DFT results

Crystal; Space group; System; Method; Remark; Result
Cu4Hg2SiGeS4Se4; P1; -; DFT-HSE06; doubtful: it includes the strain energy of another functional's geometry; energy of mixing from Cu2HgGeS2Se2 and Cu2HgSiS2Se2 in the C2 structure 0.899 meV/atom
Ag1 Ge4 Ir3 La2; C222; Laᵢ⁰, 30-atom simulation cell; vdW-DF-C09; -; density of states within about 0.4 eV of the Fermi level 0.546 states/eV per atom
Ca2 O4 Pd1; Fd3̄m; -; DFT-r2SCAN; -; formation energy -1.64 eV/atom
MgLa3Y2; P4/mmm; (101) surface, 10.6 Å film; DFT-PBEsol; -; "mean distance to the nearest neighbour 3.363 Å; distance between the film's outermost nuclei 8.934 Å; shortest distance between two atoms 3.182 Å"
C1 V2; P3̄m1; Bi_{V}, 5.56% Bi doping; mBEEF; -; density of states within about 0.4 eV of the Fermi level 0.522 states/eV per atom
As2 Mg1 Pd7 Te2; I4/mmm; Cl_{Te}, sublattice concentration 1/4; N12; doubtful: it includes the strain energy of another functional's geometry; substitution energy 0.56 eV
Ag2 As1 Sb1 Sr1 (100) surface; P4/nmm; film 6.9 angstroms in thickness; DFT-PBEsol; -; surface energy 0.67 J/m2
L21 MnCo₂Sn; -; Cr_{Sn}, sublattice concentration 1/8; DFT-r2SCAN; doubtful; "lattice constant a 5.928 Å; mean distance from the doped site to its 8 nearest neighbours 2.428 Å; change in volume per atom -1.150 %"
Hf1 O7 V2; Pa3̄; As_{O} (next to 2 V), sublattice concentration 1/28; DFT-r2SCAN; -; "calculated widest gap near the Fermi level 1.278 eV; calculated gap between filled and empty levels 0.000 eV"
H₆NC₂OCl; P2₁/m; P_{C} (next to 3 H), sublattice concentration 1/8; HSE06+D3; -; "calculated widest gap near the Fermi level 3.097 eV; calculated gap between filled and empty levels 2.150 eV; net spin moment of the cell 1 μB; largest spin moment on one atom 0.237 μB"
Hg1 Mg2 S2 Se2 Zn1; C2; -; HSEsol; -; volume 23.7 Å³/atom
Cu1 Ga1 O8 W2; C2/c; Zn_{Ga}, sublattice concentration 1/4; DFT-r2SCAN; -; "lattice constant a 9.240 Å; lattice constant b 11.41 Å; lattice constant c 4.907 Å; mean distance from the doped site to its 6 nearest neighbours 2.073 Å; change in volume per atom 0.521 %"
Fe1 Mn2 Ni2 Pd1 (110) surface; P4mm; film 7.7 angstroms in thickness; DFT-PBEsol; -; magnetic moment 2.02 μB/atom
Co1 Rh1; P4/mmm; -; PET-OMat-S (machine-learned potential); -; "elastic constant C44 167.7 GPa; Poisson's ratio (Hill average) -0.052; longitudinal speed of sound in a polycrystal 4.553 km/s; transverse speed of sound in a polycrystal 3.298 km/s; elastic Debye temperature 459.3 K"
Hf1 I6 Na2; R3̄; isolated sheet, 1 layer thick; rev-vdW-DF2; -; ionization potential 6.67 eV
RbPS3; Immm; (110) surface, 10.7 Å film; TASK; -; ionization potential 5.48 eV
Ga1 In3 Se4; R3m; Vac_{Se}⁰ (site 3 of 4), 32-site supercell, all Δμ = 0 relative to the elemental phases; HSE06+D3(BJ); doubtful: it includes the strain energy of another functional's geometry; formation energy 3.20 eV
Co4PdNi; P3m1; -; DFT-PBEsol; -; "elastic constant C13 135.0 GPa; elastic constant C33 415.0 GPa; elastic constant C44 81.49 GPa; largest spin moment on one atom 1.773 μB; Poisson's ratio (Hill average) 0.309; longitudinal speed of sound in a polycrystal 6.092 km/s"
Al1 Ga1 In6 N8; Cm; Vac_{N}⁰ (site 3 of 8), 32-site supercell, all Δμ = 0 relative to the elemental phases; DFT-r2SCAN; -; formation energy 3.14 eV
SrCaInN; Cmcm; (001) surface, 14.8 Å film; DFT-HSE06; -; calculated band gap 0.00 eV
Cu2 Ge1 Hg1 S2 Se2; Fmm2; In_{Hg}, sublattice concentration 1/4; DFT-HSE06; doubtful: it includes the strain energy of another functional's geometry; substitution energy 0.14 eV
Hg1 Se2 Zn1 (110) surface; I4̄2d; film 10.4 angstroms in thickness; DFT-HSE06; -; calculated band gap 1.76 eV
Co2 Fe2 Ni1 Pt1 (101̄0) surface; P3̄m1; film 3.5 angstroms in thickness; HSEsol; -; work function 3.91 eV
Ti2NbAl3; P-3m1; Ta substituting for Nb, 1 in 6; DFT-r2SCAN; -; substitution energy 0.17 eV